Calculated properties

Q: What does GAM give for As3Rh4SbZr4 (P-43m, no. 215)?
A: The energy of formation is -0.55 eV per atom.

Q: What does r²SCAN+SOC give for Al2Ta3 (P4/mbm, no. 127) (remark: doubtful: it includes the strain energy of another functional's geometry)?
A: The energy of formation is -0.29 eV per atom.

Q: What does HSE06 give for Al3Ru5Ti2 (P2/m, no. 10) (remark: doubtful: it includes the strain energy of another functional's geometry)?
A: The energy of formation is -0.96 eV per atom.

Q: What does r2SCAN give for CaGeLi2 (Fm-3m, no. 225)?
A: The energy of formation is -0.49 eV per atom.

Q: What does r2SCAN give for Ba2MnSi3 (Fmmm)?
A: The energy of formation is -0.41 eV per atom.

Task: estimate the PET-MAD-S 1.6 (machine-learned potential) result for Ba2Cu2S5Th (C2/m, no. 12).
Answer: energy of formation -1.87 eV per atom

Q: What does PBEsol give for scandium monoselenide (P-6m2, no. 187)?
A: The energy of formation is -1.61 eV per atom.

Task: estimate the r2SCAN result for AsNb4P3Rh4 (Pm, no. 6).
Answer: energy of formation -0.90 eV per atom